Calculated properties

| Compound | Case | Method | Remark | Result |
|---|---|---|---|---|
| Ge(100)-2×1 with the dangling bond of every dimer atom saturated by one Br | etch step (*Ge)2(*GeBr)GeBr + H2O(g) + H2O(g) → (*Ge)2(*GeBr)Ge(OH) + HBr(g) + H2O(g) (H2O replacing Br, with a second H2O as the proton's relay), 1.28 nm² surface cell | HSE06-D3(BJ)//r2SCAN+rVV10 with a CCSD(T) cluster correction | r2SCAN+rVV10 missed its lab check on barriers; the saddle may be that of another motion | activation energy E_a with respect to the adsorbed reactant state 1.29 eV; barrier height relative to the separated reactants 0.46 eV; transition-state energy relative to the adsorbed products 0.24 eV; overall energy barrier (largest increase from any state to a subsequent one, including desorption) 1.61 eV |
| SiO2(101) (α-cristobalite, 4.9 single silanols/nm²) | reaction Mg-O-H* + InMe3 → Mg-O-InMe2* + CH4 (next cycle's ligand exchange; following O-H* + MgCp2 → O-Mg(C5H5)* + CpH and then O-Mg(C5H5)* + H2O → O-Mg(OH)* + CpH; the grafted Mg is bonded to two O and one OH of the surface), 1.63 nm² supercell | RPBE//r2SCAN+rVV10 | r2SCAN+rVV10 missed its lab check on barriers; the reference surface relaxed to a lower form; the starting fragment isn't quite the equation's | reaction barrier with respect to the adsorbed initial state 0.33 eV; E_TS relative to the separated reactants 0.16 eV; transition-state energy relative to the adsorbed products 1.75 eV |
| β-Si3N4(0001) with 6.0 NH2 and 6.0 NH per nm² | etch step (*N)2(*NH)SiCl + HF(g) → (*N)2(*NH)SiF + HCl(g) (HF replacing Cl), 1.50 nm² cell | rev-vdW-DF2//r2SCAN+rVV10 | r2SCAN+rVV10 missed its lab check on barriers | activation energy E_a with respect to the adsorbed reactant state 1.63 eV |
| otherwise H-covered Si(110) | reaction SiHCl3(g) → SiCl3* + H* (dissociative adsorption) at two top atoms that face each other across a trough (bare Si and bare Si), 1.25 nm² cell | r2SCAN+rVV10 | this method missed its lab check on barriers | energy barrier measured from the adsorbed state 0.25 eV; transition state energy with respect to the isolated reactants -0.06 eV; reverse reaction barrier 2.24 eV; overall energy barrier (largest rise from any state to a later one) 0.25 eV |
| otherwise clean GaAs(110) under +3.0% in-plane strain | reaction H* + H* → H2(g) (recombinative desorption) at two bonded surface atoms (Ga-H and As-H), 1.44 nm² surface cell | HSE06-D3(BJ)//r2SCAN+rVV10 | r2SCAN+rVV10 missed its lab check on barriers; a higher saddle may lie on the way | activation energy 1.47 eV; barrier for the back reaction of the adsorbed products 1.33 eV |
| hydroxylated α-Al2O3(0001) (15.3 bridging OH nm⁻²) | reaction O-H* + GeCl4 → O-GeCl3* + HCl (first ligand exchange), 1.37 nm² supercell | rev-vdW-DF2//r2SCAN+rVV10 | r2SCAN+rVV10 missed its lab check on barriers | reaction barrier with respect to the adsorbed initial state 0.53 eV; E_TS relative to the separated reactants 0.08 eV; overall energy barrier including desorption (largest rise from any state to a subsequent one) 0.61 eV |